Calculated properties

IrGeSe [P-1], neutral Ge-on-Ir antisite, 36-atom cell, from the pure elements by r2SCAN -> formation energy 2.95 eV
AgF4Mg [P2_1/c], neutral silver monovacancy (VAg), 24-site supercell, all Δμ = 0 relative to the elemental phases by PBEsol -> formation energy 2.35 eV
CGe2 [P2_1], neutral germanium monovacancy (VGe) (next to 2 C), Ge-rich environment, 24 atoms per supercell by optB86b-vdW (remark: doubtful: it includes the strain energy of another functional's geometry) -> formation energy 1.00 eV
Pt5S3Se6Te [P3m1], neutral selenium monovacancy (VSe) (site 5 of 6), 45-site supercell, all Δμ = 0 relative to the elemental phases by SevenNet-0 (machine-learned potential) (remark: doubtful: it includes the strain energy of another functional's geometry) -> formation energy 0.42 eV